gaseous CrOBr3, name: tribromooxochromium / ωB97M-V//ωB97X-D3(BJ) (remark: not checked against measurements; unsure, as CCSD(T) disagrees) / vertical electron affinity: 4.22 eV / AEA: 4.66 eV
gaseous SiCl2, name: silicon dichloride / r2SCAN-D4//ωB97X-D3(BJ) (remark: not checked against measurements) / vertical electron affinity: 1.07 eV / anion vertical electron detachment energy (VEDE): 1.54 eV